Computed values

DFT-LDA predicts that a (100)-oriented slab of Cr-Rh compound CrRh3 (roughly 8 Å in thickness, outermost Cr sites occupied by Pt) has an electronic density of states near the Fermi level (within about 0.2 eV) of 1.329 states/eV per atom.
GGA-PBEsol predicts that the W-Pd-Cu compound WPd5Cu4 (P4/mmm, no. 123) has an electronic density of states near the Fermi level (within about 0.2 eV) of 0.641 states/eV per atom, a Hill-averaged shear modulus GH of 69.40 GPa, an isotropic Young's modulus in the Voigt–Reuss–Hill (VRH) scheme of 186.7 GPa, an elastic stiffness constant C11 of 294.9 GPa, an elastic stiffness constant C12 of 134.7 GPa and an elastic stiffness constant C13 of 184.4 GPa.
vdW-DF3-opt1 predicts that a (110)-oriented surface of Mg-Au-Al compound MgAu7Al2 (I4/mmm, no. 139) (8.5 Å thick film) has an electronic density of states near the Fermi level (within about 0.2 eV) of 0.286 states/eV per atom.
TM gives the La-Pd-Sn compound La2Pd2Sn (P4/mbm, no. 127) an electronic density of states near the Fermi level (within about 0.2 eV) of 0.680 states/eV per atom.
DFT-LDA gives a (110)-oriented slab of W-Ir compound WIr (roughly 8 Å in thickness, outermost Ir sites occupied by Rh) an electronic density of states near the Fermi level (within about 0.2 eV) of 0.862 states/eV per atom.
MS-B86bl predicts that a (100)-oriented surface of alpha-NbPt3 (6.8 Å thick film) has an electronic density of states near the Fermi level (within about 0.2 eV) of 0.485 states/eV per atom.
r²SCAN predicts that the La-Cu-Ga-Sn compound LaCu2GaSn (P4/nmm, no. 129) (remark: doubtful) has an electronic density of states near the Fermi level (within about 0.2 eV) of 0.425 states/eV per atom.
GGA-PBEsol gives the (111) surface of Ti3In (Pm-3m) (4.7 Å film) an electronic density of states near the Fermi level (within about 0.2 eV) of 2.147 states/eV per atom.
r²SCAN predicts that a (100)-oriented slab of barium ruthenium iridium arsenide BaRuIrAs2 (roughly 8 Å in thickness, outermost Ru sites occupied by Cu) has an electronic density of states near the Fermi level (within about 0.2 eV) of 0.351 states/eV per atom.
GGA-PBEsol predicts that a (001)-oriented surface of gold tin antimonide AuSnSb (P213, no. 198) (10.0 Å thick film) has an electronic density of states near the Fermi level (within about 0.2 eV) of 0.341 states/eV per atom.
HSE predicts that a (110)-oriented surface of Ru-Rh-Pt compound Ru4RhPt3 (P4mm, no. 99) (9.5 Å thick film) has an electronic density of states near the Fermi level (within about 0.2 eV) of 0.830 states/eV per atom.
DFT-LDA gives a (11-20)-oriented surface of Pd-Au-In compound PdAuIn (R-3m, no. 166) (8.8 Å thick film) an electronic density of states near the Fermi level (within about 0.2 eV) of 0.352 states/eV per atom.
r²SCAN predicts that the (110) surface of CoNiCu3Al5 (P4mm) (6.2 Å film) (remark: doubtful) has an electronic density of states near the Fermi level (within about 0.2 eV) of 0.297 states/eV per atom and a near-EF spin polarization of -4.77 %.
N12 predicts that a (100)-oriented surface of hafnium zirconium nitride Hf2ZrN (Cmmm, no. 65) (9.6 Å thick film) has an electronic density of states near the Fermi level (within about 0.2 eV) of 0.807 states/eV per atom.
GGA-PBEsol predicts that a (100)-oriented surface of Ir-In compound IrIn5 (I4/mcm, no. 140) (10.6 Å thick film) has an electronic density of states near the Fermi level (within about 0.2 eV) of 0.488 states/eV per atom.
r²SCAN gives SnSiTe3 (P-31m, no. 162) an electronic density of states near the Fermi level (within about 0.2 eV) of 0.379 states/eV per atom.
GGA-PBEsol predicts that a (10-10)-oriented surface of Nb-Co-Ni compound Nb2CoNi3 (P63/mmc, no. 194) (4.1 Å thick film) has an electronic density of states near the Fermi level (within about 0.2 eV) of 1.523 states/eV per atom and a largest on-site spin moment of 0.000 μB.
HSE predicts that a (101)-oriented surface of Mn-Co-Al compound MnCo3Al2 (P4/mmm, no. 123) (5.4 Å thick film) has an electronic density of states near the Fermi level (within about 0.2 eV) of 0.272 states/eV per atom, a near-EF spin polarization of 4.53 % and a largest on-site spin moment of 3.808 μB.
r²SCAN gives a (110)-oriented surface of Au-Ag-Cu compound AuAgCu2 (Pmmm, no. 47) (8.8 Å thick film) (remark: doubtful) an electronic density of states near the Fermi level (within about 0.2 eV) of 0.385 states/eV per atom.
DFT-LDA gives a (11-20)-oriented surface of hafnium telluride HfTe (P-6m2, no. 187) (5.5 Å thick film) an electronic density of states near the Fermi level (within about 0.2 eV) of 0.751 states/eV per atom.
mBEEF predicts that the Ba-Pd-Ga compound BaPd2Ga (P63/mmc, no. 194) has an electronic density of states near the Fermi level (within about 0.2 eV) of 0.455 states/eV per atom.
GGA-PBEsol gives the (010) surface of Nb3V5 (Cmmm) (11.1 Å film) an electronic density of states near the Fermi level (within about 0.2 eV) of 1.511 states/eV per atom.
GGA-PBEsol gives the (010) surface of YPtAl (Pnma) (8.7 Å film) an electronic density of states near the Fermi level (within about 0.2 eV) of 0.626 states/eV per atom.
GGA-PBEsol gives a (0001)-oriented surface of Zr3NO (R-3, no. 148) (20.8 Å thick film) an electronic density of states near the Fermi level (within about 0.2 eV) of 0.555 states/eV per atom.